DFT results

We ran DFT (r2SCAN) on Cs2KNaOI2 (space group Immm) and found that its mean separation ⟨d⟩ between sodium and its 2 closest neighbors is 2.422 Å.